Simulation summary

Formula	Space group	Theory	Result
Ca2MnIr2	C2/c	r2SCAN meta-GGA	Mn spin moment magnitude (with SOC) 3.62 Bohr magnetons; total spin magnetization with SOC 0.30 μB per formula unit
PbCrSn2Cl8	P-1	r2SCAN+U+rVV10	Cr spin moment magnitude (with SOC) 3.46 Bohr magnetons
NiIrCu2	P4mm	r2SCAN meta-GGA	Ni spin moment magnitude (with SOC) 0.68 Bohr magnetons; Ir spin moment magnitude (with SOC) 0.60 Bohr magnetons; total spin magnetization with SOC 1.27 μB per formula unit
Tl5MnCl8	Cmmm	r2SCAN+U+rVV10	Mn spin moment magnitude (with SOC) 3.79 Bohr magnetons
YbUO4	R-3m	r2SCAN+U	Yb spin moment magnitude (with SOC) 0.70 Bohr magnetons; U spin moment magnitude (with SOC) 0.70 Bohr magnetons
ThU4O10	C2	r2SCAN+U	U spin moment magnitude (with SOC) 1.61 Bohr magnetons; total spin magnetization with SOC 7.60 μB per formula unit
K2TaCl6	I4/mmm	r2SCAN+rVV10	Ta spin moment magnitude (with SOC) 0.50 Bohr magnetons
Cs2RbPuO5	Immm	r2SCAN+U	Pu spin moment magnitude (with SOC) 1.08 Bohr magnetons
Hf2FeRu	P4/mmm	r2SCAN meta-GGA	Fe spin moment magnitude (with SOC) 1.13 Bohr magnetons
SrZnNpO5	C2/c	r2SCAN+U	Np spin moment magnitude (with SOC) 0.95 Bohr magnetons
TaCo2Rh	P4/mmm	r2SCAN meta-GGA	Ta spin moment magnitude (with SOC) 0.29 Bohr magnetons; Co spin moment magnitude (with SOC) 1.23 Bohr magnetons; total spin magnetization with SOC 1.82 μB per formula unit
Au2ReCl8	P-1	r2SCAN+rVV10	Au spin moment magnitude (with SOC) 0.16 Bohr magnetons; Re spin moment magnitude (with SOC) 1.14 Bohr magnetons; total spin magnetization with SOC 1.36 μB per formula unit
Cs2CuCmBr6	Fm-3m	r2SCAN+rVV10	Cm spin moment magnitude (with SOC) 6.55 Bohr magnetons
TlCuPO4	C2/c	r2SCAN meta-GGA	Cu spin moment magnitude (with SOC) 0.66 Bohr magnetons
RbLiPuTe3	Cmcm	r2SCAN+rVV10	Pu spin moment magnitude (with SOC) 4.29 Bohr magnetons
Cs2MoI6	Fm-3m	r2SCAN+U+rVV10	Mo spin moment magnitude (with SOC) 2.50 Bohr magnetons
MnPd12Bi3	P4/mmm	r2SCAN meta-GGA	Mn spin moment magnitude (with SOC) 4.27 Bohr magnetons
CsPbRuBr6	C2	r2SCAN+rVV10	Ru spin moment magnitude (with SOC) 0.72 Bohr magnetons; total spin magnetization with SOC 0.99 μB per formula unit
EuMgPb2	P4/mmm	r2SCAN meta-GGA	Eu spin moment magnitude (with SOC) 6.86 Bohr magnetons
Na2BaOsO5	Immm	r2SCAN meta-GGA	Os spin moment magnitude (with SOC) 0.70 Bohr magnetons
BiMg2MnO6	R3	r2SCAN+U	Mn spin moment magnitude (with SOC) 2.59 Bohr magnetons; O spin moment magnitude (with SOC) 0.13 Bohr magnetons; total spin magnetization with SOC 2.00 μB per formula unit
Hf4Co3Ru	I4/mmm	r2SCAN meta-GGA	Co spin moment magnitude (with SOC) 1.43 Bohr magnetons; Ru spin moment magnitude (with SOC) 0.22 Bohr magnetons; total spin magnetization with SOC 2.99 μB per formula unit
Li2PbTcCl8	P-1	r2SCAN+rVV10	Tc spin moment magnitude (with SOC) 1.99 Bohr magnetons
SrFeAuP	P4/nmm	r2SCAN meta-GGA	Fe spin moment magnitude (with SOC) 2.51 Bohr magnetons